- amorphous InGaZnO$_{4}$ quenched at 270 K/ps, O atom (bonded to 1 In, 1 Ga and 1 Zn; to 2 In, 1 Ga and 1 Zn without the defect; 2.36 Å from the defect) at an O vacancy holding two H (charge +2; as one H on metal and a hydroxyl; the missing O was bonded to 2 Ga and 1 Zn; nearest metals Ga at 1.8 Å, Zn at 1.9 Å, Ga at 2.4 Å, In at 2.8 Å and Zn at 3.6 Å): r2SCAN meta-GGA (remark: such values missed their lab check; a learned potential made the glass; includes a lasting rearrangement of the glass) quadrupole coupling C_Q of ¹⁷O 4.17 MHz, field-gradient asymmetry η 0.08